zinc-blende SiGe (F-43m), (110) surface, 11.8 Å film, hydrogen-capped by MACE-MPA-0 (machine-learned potential) -> excess energy per unit surface area vs. the bulk and free H2 molecules 0.154 J m⁻²
diamond-cubic Ge(001) slab (Fd-3m), 4.3 Å film with H-terminated surfaces by DFT (LDA) -> excess energy per unit surface area vs. the bulk and free H2 molecules 0.261 J m⁻²
diamond cubic Si(001) slab, 13.7 Å film with H-terminated surfaces by DFT-PBE -> excess energy per unit surface area vs. the bulk and free H2 molecules 0.471 J m⁻²
Sn2SiGe3 (P3m1), (11-20) surface, 6.4 Å film, hydrogen-capped by PET-OMAD-S (machine-learned potential) -> excess energy per unit surface area vs. the bulk and free H2 molecules 0.290 J m⁻²